Calculated properties

- tetragonal intermetallic AlAg (P4/mmm): EAM (force field) energy of mixing from Al and Ag in the Fm-3m structure -38.34 meV/atom